Compound	Space group	Case	Method	Remark	Result
bare Pt(111)	-	C atom (bonded to 2 H and C, and to Pt of the surface; one of 2 alike) of intact adsorbed C2H4, coverage 0.94 per nm²	r²SCAN on r²SCAN+rVV10 geometries	-	Bader charge on C in the ground state -0.07 e; C Bader charge (core-hole state, incl. hole charge) -1.06 e; adsorbate Bader electron gain in the core-hole state (overstates charge transfer) 0.82
bare GaN(10-10)	-	C atom (in CH3AlCl; bonded to 3 H and Al) of reacted AlMe2Cl (split into CH3AlCl (on Ga and N) and CH3 (on Ga)), coverage 1.01 per nm²	r²SCAN on r²SCAN+rVV10 geometries	other products may be lower	Bader charge on C in the ground state -0.72 e; C Bader charge (core-hole state, incl. hole charge) -1.39 e; adsorbate Bader electron gain in the core-hole state (overstates charge transfer) 0.19
clean RuAl(110) surface	-	C atom (bonded to 2 C, and to Ru of the surface) of intact adsorbed dicobalt hexacarbonyl tert-butylacetylene, coverage = 1.00/nm2	r²SCAN on r²SCAN+rVV10 geometries	partly dissociated, with a bond stretched by over 18%; at best metastable, as a reacted form is lower	Bader charge on C in the ground state -0.24 e; C Bader charge (core-hole state, incl. hole charge) -1.09 e; adsorbate Bader electron gain in the core-hole state (overstates charge transfer) 1.10
amorphous SiO2 with 4.1 F per nm²	-	C atom (bonded to 2 H, C and Si) of intact adsorbed (3-aminopropyl)triethoxysilane, coverage 0.69 per nm²	r²SCAN on r²SCAN+rVV10 geometries	one small patch, and a learned potential made the glass; the surface is metastable, as it has a lower form	Bader charge on C in the ground state -0.73 e; C Bader charge (core-hole state, incl. hole charge) -1.41 e; adsorbate Bader electron gain in the core-hole state (overstates charge transfer) 0.08
monoclinic HfO2(-111) fluorinated to 18.3 F atoms/nm²	-	C atom (bonded to O and Co; C-O 1.14 Å, C-Co 1.73 Å) of intact adsorbed CoCp(CO)2, coverage = 0.76/nm2	r²SCAN on r²SCAN+rVV10 geometries	the surface is metastable, as it has a lower form; a bond of the surface opens	Bader charge on C in the ground state 1.01 e; C Bader charge (core-hole state, incl. hole charge) 0.45 e; adsorbate Bader electron gain in the core-hole state (overstates charge transfer) 0.07
bare TiO2 anatase (101) surface	-	C atom (bonded to H, O and 2 C) of intact adsorbed AlMe2(OiPr), coverage = 0.86/nm2	r²SCAN on r²SCAN+rVV10 geometries	-	Bader charge on C in the ground state 0.51 e; C Bader charge (core-hole state, incl. hole charge) -0.61 e; adsorbate Bader electron gain in the core-hole state (overstates charge transfer) 0.16
bare cubic TaN(100), distorted	-	C atom (bonded to 3 H and C; one of 3 alike) of intact adsorbed dicobalt hexacarbonyl tert-butylacetylene, coverage 0.65 per nm²	r²SCAN on r²SCAN+rVV10 geometries	the thin slab distorts; the surface is metastable, as it has a lower form; a lower magnetic state wasn't used; partly dissociated, with a bond stretched by over 18%	Bader charge on C in the ground state -0.05 e; initial-state C 1s CLS range over like atoms (max − min) 0.27 eV
clean α-Al2O3(0001) slab	-	C atom (in C2H6ClSi; bonded to 3 H and Si; C-Si 1.88 Å) of reacted SiMe2Cl2 (split into C2H6ClSi (on O) and Cl (on Al)), coverage = 0.73/nm2	r²SCAN on r²SCAN+rVV10 geometries	other products may be lower	Bader charge on C in the ground state -0.80 e; C Bader charge (core-hole state, incl. hole charge) -1.44 e; adsorbate Bader electron gain in the core-hole state (overstates charge transfer) 0.12
Ir(111) with one fcc-bound O atom per four top-layer Ir atoms (2×2 periodicity)	-	C atom (bonded to 3 H and N; C-N 1.46 Å; one of 3 alike) of intact adsorbed Al(NMe2)3, coverage = 0.98/nm2	r²SCAN on r²SCAN+rVV10 geometries	-	Bader charge on C in the ground state 0.38 e; C Bader charge (core-hole state, incl. hole charge) -0.74 e; adsorbate Bader electron gain in the core-hole state (overstates charge transfer) 0.61
clean In0.5Ga0.5As(110) surface	-	C atom (bonded to 3 H and C) of intact adsorbed acetic acid, coverage = 0.69/nm2	r²SCAN on r²SCAN+rVV10 geometries	the alloy is an ordered stand-in	Bader charge on C in the ground state -0.03 e; C Bader charge (core-hole state, incl. hole charge) -1.14 e; adsorbate Bader electron gain in the core-hole state (overstates charge transfer) 0.19
bare C54-TiSi2(001)	-	C atom (bonded to 2 H, N and C; one of 4 alike) of intact adsorbed Hf(NEtMe)4, coverage 0.64 per nm²	r²SCAN on r²SCAN+rVV10 geometries	the thin slab distorts; the surface is metastable, as it has a lower form	Bader charge on C in the ground state 0.39 e; initial-state C 1s CLS range over like atoms (max − min) 0.41 eV
bare β-Si3N4(10-10)	-	C atom (bonded to 3 H and Si; C-Si 1.87 Å) of intact adsorbed SiMe3(NMe2), coverage 0.76 per nm²	r²SCAN on r²SCAN+rVV10 geometries	a bond of the surface opens	Bader charge on C in the ground state -0.74 e; C Bader charge (core-hole state, incl. hole charge) -1.41 e; adsorbate Bader electron gain in the core-hole state (overstates charge transfer) 0.10
H–Si(110) (one Si–H bond per top-layer atom)	-	C atom (in CH3O2; bonded to 2 H and 2 O) of reacted HCOOH (turned into CH3O2 (with H from the slab, on Si)), coverage = 0.80/nm2	r²SCAN on r²SCAN+rVV10 geometries	other products may be lower	Bader charge on C in the ground state 1.12 e; C Bader charge (core-hole state, incl. hole charge) -0.05 e; adsorbate Bader electron gain in the core-hole state (overstates charge transfer) 0.18
clean AlN(10-10) surface	-	C atom (bonded to 3 H and C; C-C 1.53 Å; one of 3 alike) of intact adsorbed SiH3(NiPr2), coverage = 1.08/nm2	r²SCAN on r²SCAN+rVV10 geometries	at best metastable, as a reacted form is lower	Bader charge on C in the ground state -0.05 e; C Bader charge (core-hole state, incl. hole charge) -1.11 e; adsorbate Bader electron gain in the core-hole state (overstates charge transfer) 0.15; initial-state C 1s CLS range over like atoms (max − min) 0.30 eV
HfB2 (hafnium diboride)	#191	C interstitial (C_i), most stable position, C coordination: 2 B	r2SCAN meta-GGA	-	net Bader charge of carbon -2.52 e; volume of the C atom's Bader basin 10.5 Å^3
hydroxylated β-Ga2O3(010), with 5.8 terminal OH and 5.8 bridging OH per nm²	-	C atom (in C11H25HfN3; bonded to 3 H and N; C-N 1.45 Å; one of 5 alike) of reacted HfCp(NMe2)3 (turned into C11H25HfN3 (with H2 from the slab, on O)), coverage 0.73 per nm²	r²SCAN on r²SCAN+rVV10 geometries	other products may be lower	Bader charge on C in the ground state 0.31 e; C Bader charge (core-hole state, incl. hole charge) -0.78 e; adsorbate Bader electron gain in the core-hole state (overstates charge transfer) 0.12; initial-state C 1s CLS range over like atoms (max − min) 0.33 eV